With DFT (LDA), we obtain for C20H17N3O3 in P1 (at 2 GPa) (remark: doubtful) a mean electron effective mass of 4.11 electron masses.